formula, symmetry, system, theory, remark, result, experimental value
TlIn2F7, "Cmmm, No. 65", -, r²SCAN+rVV10, -, magnetization M 0.0 μB/atom, -
Ni3BeSi2, "P-3m1, No. 164", -, DFT-r2SCAN, -, cell volume per atom 10 Å³ per atom, -
HfCu2P2, "P-3m1, No. 164", -, DFT-r2SCAN, -, theoretical density 8.03 g/cm3; formation energy ΔEcp relative to the most competing phases -64 meV/atom; E_coh per atom 4.90 eV atom⁻¹; Fermi-level density of states 0.10 per eV per atom, -
Ba2CaH6, P-3m1, (10-10) surface, r²SCAN+rVV10, perhaps lowered by a distortion, specific surface energy 0.6 J/m2, -
beta-Ga2O3, -, -, DFT-HSE06, -, calculated lowest direct bandgap 4.17 eV; calculated E_gap with SO coupling 4.17 eV; theoretical density 5.91 g/cm3; formation energy ΔEcp relative to the most competing phases -315 meV/atom, "smallest direct gap = 4.9 eV (β, ARPES), band gap = 4.9 eV (direct), density = 5.88 g/cm³ (β, X-ray density)"
NaCr4Ru(CO)20(C2HNF2)3(CN)F2, "P1, No. 1", -, r²SCAN+rVV10, -, magnetization M 0.0 μB/atom, -
Cu3Sn4I, "C2/m, No. 12", -, r²SCAN+rVV10, -, theoretical density 7.32 g/cm3; E_coh per atom 3.44 eV atom⁻¹; Fermi-level density of states 0.364 per eV per atom, -
AlTi3O8, "C2/m, No. 12", -, r²SCAN+U, -, theoretical density 3.70 g/cm3; formation energy ΔEcp relative to the most competing phases 109 meV/atom; Fermi-level density of states 0.03 per eV per atom, -
MgZn2BeTe4, "Pc, No. 7", -, DFT-r2SCAN, -, shear modulus G 23 GPa; Young's modulus 60 GPa, -
ScTi5N3, "P2/m, No. 10", -, DFT-r2SCAN, the magnetic order is undecided, site magnetic moment (max.) 0.08 μ_B; saturation magnetisation μ_0M_s 0.02 T; magnitude of the spin polarization at the Fermi level 5 %, -
Ti2W2C3N, P63/mmc, -, DFT-r2SCAN, -, cell volume per atom 10 Å³ per atom, -
Li4Be3V3O12Cl, "P-43n, No. 218", -, r²SCANh, -, cell volume per atom 12 Å³ per atom, -